Calculated properties

CaSn2S3 (I4/mmm), (110) surface, 11.4 Å film / HSEsol / E_vac − E_VBM 4.68 eV
Sb2STe2, neutral S vacancy (6-fold site) in a sheet, 40-atom cell / PBEsol (remark: doubtful) / E_vac − E_VBM 4.81 eV
SbInSeTe2 (R3m, no. 160), 2D slab, 1 layer / PBEsol+D3(BJ) (remark: doubtful) / E_vac − E_VBM 4.70 eV
Cd4SSe3(010) (C2/m, no. 12), 3.9 Å film / HSE12s (remark: doubtful: this k-mesh is coarse for a metal) / E_vac − E_VBM 5.83 eV
ZrS2Br2 (P-1, no. 2), 2D slab, 1 layer / HISS / E_vac − E_VBM 7.19 eV
In4AlP2As3 (Cm), (010) surface, 4.2 Å film / HSE06 / E_vac − E_VBM 5.78 eV
silver nitrate(001) (P2_12_12, no. 18), 20.4 Å film / PBEsol / E_vac − E_VBM 6.31 eV
In3Al2N3P2(010) (Cm, no. 8), 7.2 Å film / HSEsol / E_vac − E_VBM 5.71 eV
InMnF3 (Ama2), (100) surface, 6.1 Å film / r²SCAN (remark: not the ground state) / E_vac − E_VBM 5.27 eV
MgCd4Se5(010) (Cm, no. 8), 8.6 Å film / HSE12s / E_vac − E_VBM 6.48 eV
W2Mo3S9Se, 2D slab / rVV10 (remark: doubtful) / E_vac − E_VBM 5.80 eV
KCrS2 (P-3m1), (11-20) surface, 7.2 Å film / mBEEF / E_vac − E_VBM 3.95 eV
CdSn4Se5(100) (I4/m, no. 87), 14.0 Å film / r²SCAN / E_vac − E_VBM 4.33 eV
CdZn3Te4 (R3m), (11-20) surface, 10.9 Å film / HSE06 / E_vac − E_VBM 5.72 eV
CdGa2HfO6(10-10) (P-3m1, no. 164), 5.9 Å film / LDA / E_vac − E_VBM 6.16 eV
WMo2S5Te (Cm, no. 8), 2D slab, 3 layers / PBEsol (remark: doubtful) / E_vac − E_VBM 3.86 eV